Simulation summary

* SnInPd2 [No. 123]: r²SCAN cell volume per atom 18.6 Å³/atom
* Mg6S4SeTe [No. 8]: HSE theoretical E_g (direct) 2.726 eV
* PdPbSe2O6 [No. 15]: SevenNet-l3i5 (machine-learned potential) lowest optical-branch frequency at the BZ center (negative for an imaginary mode) 25.50 cm⁻¹
* Pt2Pd3RuSi3 [No. 38]: PET-OMat-S (machine-learned potential) cell volume per atom 14.6 Å³/atom